Task: estimate the r2SCAN+D3(BJ) result for ordered Ba₀.₅Sr₀.₅CaOTe (P3m1).
Answer: heat of formation -2.31 eV per atom

Task: estimate the PBEsol result for Ag2CuIn (I4/mmm).
Answer: minimum optical phonon frequency ω_min at the Γ point (imaginary modes negative) 85.78 cm^-1